Q: What does r2SCAN+rVV10//rev-vdW-DF2 give for CH2CHCH2-precovered Mo(110) (2.7 CH2CHCH2 per nm²) with adsorbed HI (periodic surface cell of 1.12 square nanometres) (remark: the same calculation in rev-vdW-DF2 missed its lab check on clean surfaces; an adsorbed state may be short-lived)?
A: The coverage-induced change in adsorption energy from the clean surface (positive if weaker) is 0.13 eV.